Simulation summary

rhombohedral ordered Ga$_{0.25}$Al$_{1.75}$O$_{3}$ in R-3
functional: r2SCAN meta-GGA
maximum directional lattice thermal conductivity at 600 K from the Boltzmann transport equation with r2SCAN: 9.54 W m-1 K-1